First-principles data

[HSE06 on r²SCAN geometries] low-density amorphous InGaZnO₄ (5.24 g/cm³), Ga atom (bonded to 4 O; 3.05 Å from the defect) at interstitial H (charge +1; as a hydroxyl; nearest metals In at 2.4 Å, In at 2.6 Å, Ga at 2.9 Å, Ga at 3.0 Å and Zn at 3.2 Å) (remark: such values missed their lab check; a learned potential made the glass): ⁷¹Ga quadrupolar coupling constant C_Q = 12.2 MHz